Task: estimate the r²SCAN result for the (011) surface of RuSbAs (Pmn21) (ending in As over As and Ru, from the bulk band edges).
Answer: EA 4.79 eV

Task: estimate the HSE06 result for a (010)-oriented fergusonite lanthanum niobate surface (C2/c) (terminated by 2 O over La, from the bulk band edges).
Answer: EA 2.51 eV

Q: What does r²SCAN give for the (001) surface of KVP2S7 (C2) (ending in half a plane of K over S, from the bulk band edges)?
A: The EA is 3.88 eV.

Task: estimate the HSE06 result for a (010)-oriented perovskite CaCrO3 surface (terminated by CaO over O, from the bulk band edges).
Answer: EA 2.48 eV

Q: What does r²SCAN give for a (10-11)-oriented trigonal Ba3Sc2WO9 surface (P-3m1) (terminated by BaO over ScO2, from the bulk band edges)?
A: The EA is 2.54 eV.

Q: What does HSE06 give for a (102)-oriented tetragonal Ag2InGaSe4 surface (I-4) (terminated by Se over Ag2InGaSe2, from the bulk band edges)?
A: The EA is 4.84 eV.

Task: estimate the HSE06 result for the (110) surface of HfTiO4 (Cmmm) (ending in O over Hf, from the bulk band edges).
Answer: EA 5.02 eV

Task: estimate the HSE06 result for a (100)-oriented monoclinic SrAs2O4 surface (C2) (terminated by 2 As over 2 O, from the bulk band edges).
Answer: EA 1.52 eV